compound, symmetry, theory, "E_onset (direct absorption, α = 1/μm) [eV]", calculated blueshift of the absorption onset from the bandgap [eV], "E_onset (direct absorption, α = 10/μm) [eV]", coefficient of direct absorption for 589 nm light [per μm], maximum theoretical PV efficiency for a 0.5-micrometer-thick absorber (direct absorption only) [%]
CsTl2CaCl5, Immm, r²SCAN+rVV10 shifted to the HSE06 gap, 5.01, 0.03, 5.44, 0.00, 0.0
Rb₃PbZn₂F₉, "P3̄m1, trigonal", r²SCAN shifted to the HSE06 gap + spin-orbit coupling, 5.53, 0.38, 5.53, 0.00, 0.0